{"compound": "Co4 Cu2 Ni1 Rh1", "space_group": "P4/mmm, tetragonal", "method": "HSE", "mean density of states in a window of roughly ±0.2 eV centred on E_F [states/eV per atom]": 0.368, "spin polarization near the Fermi level [%]": -55.92, "largest atomic spin magnetic moment [Bohr magnetons]": 2.126}
{"compound": "ordered Cs0.5K0.5CaAs", "space_group": "P4mm, tetragonal", "method": "RPA@r2SCAN", "E_f [eV atom⁻¹]": -1.0}
{"compound": "Au2 Cu1 Pd7 Sn2", "space_group": "Cm, monoclinic", "method": "HSE", "calculated electronic band gap [eV]": 0.0}
{"compound": "C32H16B2Co2O8", "space_group": "P-1, triclinic", "system": "uniaxial strain ε = +2.4% along [100]", "method": "r2SCAN+rVV10", "calculated electronic band gap [eV]": 2.0}
{"compound": "Ca2 Mn1 O6 Sb1", "space_group": "C2/m, monoclinic", "method": "HSE", "remark": "not the ground state", "calculated electronic band gap [eV]": 2.6}
{"compound": "C8H2F4O4", "space_group": "C2/m, monoclinic", "system": "P = 4.5 GPa", "method": "r2SCAN+D3(BJ)", "harmonic average of the effective mass of holes over crystal directions [m_0]": 3.929}
{"compound": "ordered TiPdSi0.5Ge0.5", "space_group": "P21/m, monoclinic", "system": "P = 8 GPa", "method": "GGA-PBEsol", "average volume per atom [A^3/atom]": 14}
{"compound": "Fe1 Ru2 Zr3", "space_group": "P4/mmm, tetragonal", "system": "P = 12 GPa", "method": "GGA-PBEsol", "mean density of states in a window of roughly ±0.2 eV centred on E_F [states/eV per atom]": 0.378, "spin polarization near the Fermi level [%]": 18.68, "largest atomic spin magnetic moment [Bohr magnetons]": 0.451}